AlP (aluminum phosphide) (No. 216), (111) cleavage, complementary Al- and P-terminated surfaces, initial interplanar distance 2.37 Å at the cleavage plane | r²SCAN+rVV10 on r²SCAN geometries (remark: not checked against measurements; may depend on the slab's thickness) | relaxed work of separation W_sep in the 1×1 surface cell (both surfaces combined) 3.87 J/m2 | rigid decohesion energy (sum over both surfaces, no relaxation) 3.95 J/m2
IrSi (iridium silicide) (No. 62), (001) cleavage, isostructural with MnP, b axis shortest and c longest, split between layers 0.79 Å apart to give two silicon-terminated surfaces | RPBE on rescaled r²SCAN geometries (remark: not checked against measurements; may be of another magnetic state) | relaxed work of separation W_sep in the 1×1 surface cell (both surfaces combined) 3.96 J/m2 | rigid decohesion energy (sum over both surfaces, no relaxation) 4.34 J/m2 | rigid-block cohesive strength estimated at the separation of maximum traction in r2SCAN 31.8 GPa
Cu (No. 225), brittle cleavage along a (100) sheet of Te solutes occupying Cu lattice sites, tellurium sheet concentration 3.92/nm², equivalent to 1 in every 4 primitive planar cells, neutral supercell, split at an interlayer distance of 1.79 Å | RPBE on rescaled r²SCAN geometries (remark: not checked against measurements) | relaxed work of separation W_sep (both surfaces combined) 1.228 J/m2
Mo (No. 229), brittle cleavage along a (100) sheet of Be solutes occupying Mo lattice sites, beryllium sheet concentration 2.52/nm², equivalent to 1 in every 4 primitive planar cells, neutral supercell, split at an interlayer distance of 1.58 Å | r2SCAN (remark: not checked against measurements; r2SCAN probably overstates the clean faces' magnetism) | relaxed work of separation W_sep (both surfaces combined) 6.19 J/m2